DFT results

Y6WO12 (yttrium tungsten oxide) (space group R-3) by G0W0@r²SCAN (with r²SCAN's spin-orbit coupling added) -> calculated lowest direct G₀W₀ quasiparticle gap including SOC 5.15 eV, calculated offset of the smallest direct gap above the band gap in G0W0 with SOC 0.05 eV